crystal	symmetry	method	result
La₂Pd₂O₇	Fd3̄m, #227	r2SCAN meta-GGA	⟨q_Bader⟩(La) 2.17 e; ⟨q_Bader⟩(Pd) 1.50 e; ⟨q_Bader⟩(O) -1.05 e
C₁₄H₁₂N₂O₄Pb	P1̄, #2	r²SCAN+rVV10	⟨q_Bader⟩(N) -1.23 e; ⟨q_Bader⟩(H) 0.18 e; ⟨q_Bader⟩(Pb) 1.43 e; ⟨q_Bader⟩(C) 0.28 e; ⟨q_Bader⟩(O) -1.27 e
Mg2Ag2Zn15	R-3m	r2SCAN meta-GGA	⟨q_Bader⟩(Mg) 1.60 e; ⟨q_Bader⟩(Ag) -0.41 e; ⟨q_Bader⟩(Zn) -0.16 e
Ce₂SiBr₂	R3̄m, #166	r²SCAN+rVV10	⟨q_Bader⟩(Ce) 1.64 e; ⟨q_Bader⟩(Si) -1.84 e; ⟨q_Bader⟩(Br) -0.72 e
AlTi₄S₈	F4̄3m, #216	r2SCAN meta-GGA	⟨q_Bader⟩(Al) 2.34 e; ⟨q_Bader⟩(Ti) 1.76 e; ⟨q_Bader⟩(S) -1.17 e
tetragonal MnFeAs	P4/nmm, #129	r2SCAN meta-GGA	⟨q_Bader⟩(Mn) 0.84 e; ⟨q_Bader⟩(Fe) 0.32 e; ⟨q_Bader⟩(As) -1.16 e
KLi3Fe(C2O4)3	C2/c	r²SCAN+U	⟨q_Bader⟩(K) 0.93 e; ⟨q_Bader⟩(Li) 0.91 e; ⟨q_Bader⟩(Fe) 1.52 e; ⟨q_Bader⟩(C) 1.73 e; ⟨q_Bader⟩(O) -1.30 e
Ra₂YCr₃O₈	P4/mmm, #123	r²SCAN+U	⟨q_Bader⟩(Ra) 1.59 e; ⟨q_Bader⟩(Y) 2.24 e; ⟨q_Bader⟩(Cr) 1.80 e; ⟨q_Bader⟩(O) -1.35 e